{"compound": "orthorhombic cadmium platinum tin oxide CdPtSn2O6", "space_group": "Cmmm", "system": "at a pressure of 6 GPa", "method": "DFT (r2SCAN)", "remark": "without LO-TO splitting", "highest-frequency Γ mode without LO–TO splitting [cm⁻¹]": 760}
{"compound": "K2ZnO2", "space_group": "I4/mmm", "method": "DFT (PBEsol)", "remark": "without LO-TO splitting", "highest-frequency Γ mode without LO–TO splitting [cm⁻¹]": 765}
{"compound": "cubic Pd-Ni-Sn compound Pd2NiSn", "space_group": "Fm-3m", "method": "DFT (PBEsol)", "remark": "without LO-TO splitting", "highest-frequency Γ mode without LO–TO splitting [cm⁻¹]": 194}
{"compound": "Zr3C2", "space_group": "P-3m1", "system": "+0.75% biaxial strain in the (11-20) plane", "method": "PET-MAD-S 1.6 (machine-learned potential)", "remark": "without LO-TO splitting", "highest-frequency Γ mode without LO–TO splitting [cm⁻¹]": 571}
{"compound": "InAl2BN4", "space_group": "P-42m", "system": "+2.4% uniaxial strain along [001]", "method": "DFT (r2SCAN)", "remark": "without LO-TO splitting", "highest-frequency Γ mode without LO–TO splitting [cm⁻¹]": 758}
{"compound": "cubic Ba-Mg-In compound BaMgIn2", "space_group": "Fm-3m", "method": "DFT (r2SCAN)", "remark": "without LO-TO splitting", "highest-frequency Γ mode without LO–TO splitting [cm⁻¹]": 132}
{"compound": "tetragonal barium lanthanum copper oxide BaLaCuO4", "space_group": "I4mm", "system": "+3% (001) biaxial strain, out-of-plane dimension fixed", "method": "MACE-MPA-0 (machine-learned potential)", "remark": "without LO-TO splitting", "highest-frequency Γ mode without LO–TO splitting [cm⁻¹]": 437}
{"compound": "tetragonal MgSr2BN3", "space_group": "P4/mmm", "method": "PET-OMAD-S (machine-learned potential)", "remark": "without LO-TO splitting", "highest-frequency Γ mode without LO–TO splitting [cm⁻¹]": 1725}
{"compound": "ScGaAl2N4", "space_group": "Cmmm", "system": "-1.5% uniaxial strain along [100]", "method": "DFT (PBEsol)", "remark": "without LO-TO splitting", "highest-frequency Γ mode without LO–TO splitting [cm⁻¹]": 742}
{"compound": "rhombohedral ordered Hf0.5Zr0.5As0.5P0.5", "space_group": "R3m", "method": "DFT (PBEsol)", "remark": "without LO-TO splitting", "highest-frequency Γ mode without LO–TO splitting [cm⁻¹]": 388}
{"compound": "tetragonal silver copper titanium selenide Ag2Cu2TiSe4", "space_group": "I-42m", "method": "DFT (PBEsol)", "remark": "without LO-TO splitting", "highest-frequency Γ mode without LO–TO splitting [cm⁻¹]": 326}
{"compound": "ZrWMo2Si8", "space_group": "P4/mmm", "method": "HISS", "remark": "without LO-TO splitting", "highest-frequency Γ mode without LO–TO splitting [cm⁻¹]": 463}
{"compound": "rhombohedral Cd3GeI8", "space_group": "R-3m", "method": "DFT (LDA)", "remark": "without LO-TO splitting", "highest-frequency Γ mode without LO–TO splitting [cm⁻¹]": 158}
{"compound": "monoclinic bismuth dioxide (BiO2)", "space_group": "C2/c", "system": "uniaxial strain ε = -1.6% along [100]", "method": "DFT (PBEsol)", "remark": "without LO-TO splitting", "highest-frequency Γ mode without LO–TO splitting [cm⁻¹]": 646}
{"compound": "rhombohedral La-Mn-Co compound LaMnCo2", "space_group": "R-3m", "method": "DFT (r2SCAN)", "remark": "without LO-TO splitting", "highest-frequency Γ mode without LO–TO splitting [cm⁻¹]": 268}
{"compound": "tetragonal cesium zinc bismuth arsenide CsZn4BiAs2", "space_group": "P4/mmm", "system": "at a pressure of 0.5 GPa", "method": "DFT (r2SCAN)", "remark": "without LO-TO splitting", "highest-frequency Γ mode without LO–TO splitting [cm⁻¹]": 217}